Compound & System & Method & Remark & Transition level below conduction band (+2/0, between each charge's most stable site) [eV] \\
\hline
O-vacancy defect in low-density a-InGaZnO4 (5.53 g cm⁻³) & structure 7, 168 atoms per cell & HSE & a learned potential made the glass; not checked against measurements; the RPA puts such levels lower in energy; corrected for the glass's own relaxation & -0.03 \\